| Compound | Space group | Case | Theory | Remark | Isotropic ²⁹Si hyperfine parameter A_iso [MHz] | Anisotropic part b of the silicon-29 hyperfine interaction (where A∥ = a + 2b) [MHz] |
|---|---|---|---|---|---|---|
| diamond cubic silicon | No. 227 | pair made of a substitutional Zn atom and a substitutional Zn atom (Zn_{Si}–Zn_{Si}), charge +1, spin 1/2, about C2h symmetry, nucleus: Si with 4 Si at 2.35 to 2.36 Å, 3.82 Å from the atom with the most spin, mean of 2 alike | r2SCAN on HSE06 geometries | probably depends on the cell's size; sensitive to the k-mesh; the isotropic part lacks core polarization | -5.34 | -2.24 |